Calculated properties

* Ti2NbGe6 (C222): PET-MAD-S 1.6 (machine-learned potential) shear modulus (Hill average) 87.67 GPa, Young's modulus (Hill average) 210.5 GPa, Poisson's ratio (Hill average) 0.200, longitudinal speed of sound in a polycrystal 5.676 km/s, transverse speed of sound in a polycrystal 3.474 km/s, elastic Debye temperature 454.5 K
* monoclinic La2LuAlO6 (P2_1/c, No. 14): MACE-MPA-0+D3(BJ) (machine-learned potential) shear modulus (Hill average) 84.81 GPa, Young's modulus (Hill average) 219.2 GPa, Poisson's ratio (Hill average) 0.292, longitudinal speed of sound in a polycrystal 6.168 km/s, transverse speed of sound in a polycrystal 3.341 km/s, elastic Debye temperature 477.2 K
* tetragonal PdO (P42/mmc): PET-OMAD-S (machine-learned potential) shear modulus (Hill average) 33.87 GPa, Young's modulus (Hill average) 95.17 GPa, elastic constant C11 212.6 GPa, elastic constant C12 98.79 GPa, elastic constant C13 163.3 GPa, elastic constant C33 325.3 GPa
* cubic TaSi (P2_13, No. 198): PET-OMAD-S (machine-learned potential) shear modulus (Hill average) 89.31 GPa, Young's modulus (Hill average) 231.2 GPa, elastic constant C11 356.1 GPa, elastic constant C12 103.1 GPa, elastic constant C44 70.55 GPa, Poisson's ratio (Hill average) 0.294